clean Si(100)-p(2×2) with buckled dimers, surface Si atom (bonded to 3 Si, and to C of the adsorbate; 0.2 Å below the adsorbate-free surface's top heavy atom) beside reacted GaMe3 (split into C2H6Ga (on Si) and CH3 (on Si)), at a coverage of 0.85/nm² by r2SCAN+rVV10 (remark: other products may be lower) -> shortest bond length Si-Si 2.36 Å, longest bond length Si-Si 2.41 Å, bond length Si-C (to the adsorbate) 1.88 Å